{"compound": "ordered Rb0.5Na0.5Mg0.25Zn0.75As", "space_group": "Fmm2", "method": "HSE06", "remark": "without LO-TO splitting", "highest phonon wavenumber at q = 0 (without LO–TO splitting) [1/cm]": 302}
{"compound": "ordered AlP0.25As0.25Sb0.5", "space_group": "R3m", "system": "+2.4% shear strain between [1-100] and [11-20]", "method": "HSE06", "remark": "without LO-TO splitting", "highest phonon wavenumber at q = 0 (without LO–TO splitting) [1/cm]": 428}
{"compound": "L12 TiPt3", "method": "PBEsol", "remark": "without LO-TO splitting", "highest phonon wavenumber at q = 0 (without LO–TO splitting) [1/cm]": 178}
{"compound": "Ga6As5Sb", "space_group": "P3m1", "method": "GFN1-xTB (tight binding)", "remark": "without LO-TO splitting", "highest phonon wavenumber at q = 0 (without LO–TO splitting) [1/cm]": 246}
{"compound": "MgZr2Ge", "space_group": "P4/mmm", "method": "HSE06", "remark": "without LO-TO splitting", "highest phonon wavenumber at q = 0 (without LO–TO splitting) [1/cm]": 313}
{"compound": "Ta8MnMo", "space_group": "P-1", "system": "at 2.5 GPa", "method": "PBEsol", "remark": "without LO-TO splitting", "highest phonon wavenumber at q = 0 (without LO–TO splitting) [1/cm]": 236}
{"compound": "ordered HfSe0.75S1.25", "space_group": "P3m1", "method": "r²SCAN+D3(BJ)", "remark": "without LO-TO splitting", "highest phonon wavenumber at q = 0 (without LO–TO splitting) [1/cm]": 320}
{"compound": "delta-AuSn", "space_group": "P63/mmc", "system": "+1% uniaxial strain along [11-20]", "method": "HSE12s", "remark": "doubtful: differences from other cells or methods may come from unequal k-meshes, smearings or other settings; without LO-TO splitting", "highest phonon wavenumber at q = 0 (without LO–TO splitting) [1/cm]": 158}